Calculated properties

formula  symmetry  case  theory  remark  result
zinc-blende Ge0.5Si0.5  F-43m  Al_Ge, ordered approximant, net defect charge -1 e, e-ph scattering omitted  PBEsol (partly with r²SCAN force constants) + T-matrix and Boltzmann transport  the same calculation in r2SCAN missed its lab check on dopants that give free carriers; the real, disordered material conducts heat much less well  lattice thermal conductivity at 300 K for a defect concentration of 1 × 10¹⁷ cm⁻³ 109 W m-1 K-1; lattice thermal conductivity κL (300 K, 1e18 defects/cm³) 108 W m-1 K-1; lattice thermal conductivity κl (300 K, 1e19 defects/cm³) 103 W m-1 K-1; 300 K lattice thermal conductivity at a defect density of 1E20 cm-3 75.8 W m-1 K-1; κ_lat(300 K) at a defect concentration of 1×10²¹ cm⁻³ 32.2 W m-1 K-1
hydroxylated α-cristobalite SiO2(101) (single silanols, 4.9 OH/nm²)  -  band of the umbrella of CH3 bonded to O (mixed with the antisymmetric deformation of CH3 bonded to C; one mode per cell) at the reacting site after the step O-H* + Hf(MeCp)2Me(OMe) → O-Hf(MeCp)2(OMe)* + CH4, computational cell 1.6 nm² in area  rev-vdW-DF2  such values missed their lab check in r2SCAN+rVV10; the product may have lower forms  ω_harm 1426 cm-1
gas-phase dissociative ionization e⁻ + ZnH(OtBu) → Zn(OtBu)⁺ + H + 2 e⁻  -  -  CCSD(T)//ωB97X-D3(BJ)  not checked against measurements  thermochemical threshold Eth(0 K) 11.41 eV
SiOC(CH3)(CHC(CH3)(O)) on Co(0001)  -  -  RPBE//rev-vdW-DF2  the same calculation in rev-vdW-DF2 missed its lab check; some starts fell apart, so it may be short-lived  formation energy ΔEf with respect to gaseous CH4, H2O, SiH4 and H2 6.20 eV
loss of H⁻ from CH3CHF on gas-phase electron attachment to leave neutral C2H3F  -  parent molecule: 1-fluoroethyl radical  r²SCAN-D4//ωB97X-D3(BJ)  not checked against measurements  thermochemical threshold Eth(0 K) 1.05 eV
Cu(CF3C(O)CC(CF3)O)(cod) adsorbed on Al-terminated θ-CuAl2(001)  -  cod: 1,5-cyclooctadiene  optB88-vdW//rev-vdW-DF2  the same calculation in rev-vdW-DF2 missed its lab check; some starts fell apart, so it may be short-lived  E_form (ref. Cu(s), CH4(g), H2O(g), HF(g), H2(g)) 14.40 eV
Ba3Al5  P6_3/mmc  crystal structure from r2SCAN  HSE06 + Boltzmann transport with a constant mean free path  the same calculation in r2SCAN missed its lab check; the mean Hall coefficient's sign depends on the scattering that is assumed  weak-field ordinary Hall coefficient at 295 K with the magnetic field along the a axis 6.62 ×10⁻¹⁰ m³/C; low-field ordinary Hall coeff. (295 K, B ∥ c, n-type negative) 1.11 ×10⁻¹⁰ m³/C; directionally averaged low-field Hall coefficient R0 at T = 295 K 4.78 ×10⁻¹⁰ m³/C
gas-phase dissociation Zn(allyl)Cl → Zn(allyl) + Cl  -  -  r²SCAN-D4//ωB97X-D3(BJ)  not checked against measurements  energy required to break the bond at T = 0 K 4.48 eV
3C-SiC (F-43m) with Sn on 3.12% of the C sites (1.5×10²¹ cm⁻³)  -  periodic array of neutral dopants, at the undoped r2SCAN lattice, no spin-orbit coupling  TASK on r²SCAN geometries  not checked against measurements  conduction-band velocity normalised to the undoped value, after correction for supercell folding, at the energy to which one electron per dopant would fill the band 1; spectral weight retained by the unfolded CB at the energy that one electron per dopant would fill it to 81 %; Sn character of the CB (at EF for 1 e⁻ per dopant) 4.7 %; projected weight of the undoped conduction band on the atom to be replaced, at the level one electron per dopant would reach 0.9 %
amorphous Si3N4 with 4.3 NH2 and 4.3 NH per nm²  -  reaction N-H* + MoO2Cl2 → N-MoO2Cl* + HCl at a full inhibitor layer of CF3C2H4SH (bound by CF3C2H4SH + NH2* → C3H4SF3* + NH3; 3.4 per nm²), 1.16 nm² cell  ωB97M-V//r²SCAN+rVV10  not checked against measurements; an unconfirmed saddle; its edge-sharing tetrahedra may be unusually reactive; one patch of a glass that a learned potential made; the slab has a lower form  ETS − E(separated reactants) 0.98 eV; activation barrier relative to the adsorbed state 1.54 eV
amorphous In-Ga-Zn-O (In:Ga:Zn = 4:2:3)  -  O atom (of a hydroxyl; neighbours Zn at 1.98 Å (which has 4 O), Zn at 2.05 Å (4 O), Zn at 2.06 Å (4 O); H at 0.989 Å; 0.99 Å from the defect) at interstitial H (charge +1; as a hydroxyl; nearest metals Zn at 2.3 Å, Zn at 2.4 Å, Zn at 2.8 Å, In at 2.9 Å and Zn at 2.9 Å)  HSE06 on r²SCAN geometries  such values missed their lab check; a learned potential made the glass  NQCC C_Q for ¹⁷O -5.32 MHz; electric field gradient asymmetry parameter 0.68
SiCl⁺ + CF3 + 2e⁻ channel in electron ionization of gas-phase Si(CF3)Cl  -  -  r²SCAN-D4//ωB97X-D3(BJ)  not checked against measurements  thermochemical threshold Eth(0 K) 10.16 eV